Computed values

Compound  Space group  System  Method  Substitutional energy [eV]
dititanium nitride  P-3m1  Se dopant on a N site, site fraction 1/9  r2SCAN+D3(BJ)-ATM  4.1